Simulation summary

1. GeTi3O8 in C222, No. 21, point defect N_O (site 1 of 3), 4.17% N: LDA total spin magnetic moment of the cell 1 μ_B, largest local spin magnetic moment μ_spin 0.719 μ_B
2. HfO2 in P42/nmc, neutral Hf vacancy, 24-atom cell: r2SCAN total spin magnetic moment of the cell 4 μ_B, largest local spin magnetic moment μ_spin 0.673 μ_B
3. ordered W0.5Mo0.5S2 in R3m, No. 160, point defect Sb_S (site 4 of 4), 1 in 16: r²SCAN+D3(BJ) (remark: doubtful: the moment doesn't fit the electron count, so bands are partly filled on this k-mesh) total spin magnetic moment of the cell 0.875 μ_B, largest local spin magnetic moment μ_spin 0.163 μ_B
4. ScAl5N6 in R3, neutral Al vacancy (site 2 of 3), 24-atom cell: r2SCAN total spin magnetic moment of the cell 3.001 μ_B
5. ordered Sn0.5Ge0.5S2 in P-3m1, No. 164, point defect P_S (next to 3 Ge), 1 in 16: rev-vdW-DF2 total spin magnetic moment of the cell 0.937 μ_B, largest local spin magnetic moment μ_spin 0.225 μ_B
6. Li4Cl3Br in R-3m, neutral Li vacancy (next to 6 Cl), 32-atom cell: PBE+D3 (remark: doubtful: the moment doesn't fit the electron count, so bands are partly filled on this k-mesh) total spin magnetic moment of the cell 0.635 μ_B, largest local spin magnetic moment μ_spin 0.165 μ_B
7. AlB5N6 in Cm, No. 8, point defect V_B (q = 0) (site 5 of 5), 36-atom cell: rVV10 (remark: doubtful: the moment doesn't fit the electron count, so bands are partly filled on this k-mesh) total spin magnetic moment of the cell 1.667 μ_B, largest local spin magnetic moment μ_spin 0.314 μ_B
8. BN, O substituting for N in a sheet, 1 in 16: PBEsol total spin magnetic moment of the cell 1 μ_B, largest local spin magnetic moment μ_spin 0.073 μ_B
9. ordered W0.5Mo0.5O2 in P-6m2, No. 187, point defect V_Mo (q = 0), 24-atom cell: PBE+D3(BJ) (remark: doubtful) total spin magnetic moment of the cell 0.122 μ_B, largest local spin magnetic moment μ_spin 0.029 μ_B
10. In2S3 in R-3c, No. 167, point defect Pb_In, 1 in 12: PBE0 (remark: doubtful) total spin magnetic moment of the cell 0.500 μ_B, largest local spin magnetic moment μ_spin 0.061 μ_B
11. NaSi2N3 in Cm, No. 8, point defect V_N (q = 0) (5-fold site), 36-atom cell: PBEsol (remark: doubtful: it relaxed to a cell whose proportions differ from the given one's by over 8%) total spin magnetic moment of the cell 0.999 μ_B, largest local spin magnetic moment μ_spin 0.169 μ_B
12. MnBi2Te4 in R-3m, No. 166, point defect Bi_Te (q = 0) (next to 3 Bi), 28-atom cell: LDA (remark: doubtful: the moment doesn't fit the electron count, so bands are partly filled on this k-mesh) total spin magnetic moment of the cell 19.21 μ_B, largest local spin magnetic moment μ_spin 4.553 μ_B